With r2SCAN+rVV10, we obtain for Sb-121 Mossbauer data on La4SbAs2S (space group Imma) a Sb isomer shift relative to InSb of 1.03 mm/s, an e²qQ for Sb of -0.54 mm/s, an EFG tensor eigenvalue Vzz for Sb of 1.23 ×10²¹ V/m² and an EFG asymmetry parameter η at the Sb site of 0.79.
Calculations on MnPtGe (space group Pnma) with r2SCAN meta-GGA yield a dNN(Pt–Ge) of 2.47 Å and a dNN(Mn–Pt) of 2.76 Å.
With r2SCAN+rVV10, we obtain for C16H22Br6F2N2Sn (space group P-1) a F 2p PDOS per atom integrated over occupied states of 5.3 and a band center ε_2p − E_VBM of occupied F states of -5.37 eV.
Calculations on Pr6N3S4Br (space group Pnma) with r2SCAN meta-GGA yield an elastic modulus c44 of 37.5 GPa, an elastic modulus c55 of 34.0 GPa and an elastic modulus c66 of 47.4 GPa.